* zinc chromate (Cmcm, No. 63), temperature: 300: DFT (r2SCAN) lattice contribution to the c-axis thermal conductivity at 300 K from Boltzmann transport theory at the r2SCAN level 3.72 W/m-K, lattice thermal conductivity enhancement on isotopic purification at 300 K (r2SCAN) 1.1 %
* ZnGa4P4S (R3m), temperature: 300: r2SCAN+rVV10 lattice contribution to the c-axis thermal conductivity at 300 K from Boltzmann transport theory at the r2SCAN level 34.27 W/m-K
* rhombohedral lanthanum aluminate, temperature: 300: DFT (r2SCAN) lattice contribution to the c-axis thermal conductivity at 300 K from Boltzmann transport theory at the r2SCAN level 11.27 W/m-K [expt.: thermal conductivity 0.32 W/(cm K) (single crystal, substrate at superconducting YBCO bolometer operating temperature)]
* BaPt2S3 (P41212), temperature: 300: DFT (r2SCAN) lattice contribution to the c-axis thermal conductivity at 300 K from Boltzmann transport theory at the r2SCAN level 1.26 W/m-K